Computed values

At the r²SCAN+rVV10 level, the tantalum chromium sulfide TaCr$_{2}$S$_{6}$ (space group C2/m, No. 12) shows a mean distance from Cr to its 6 nearest neighbours of 2.379 Å.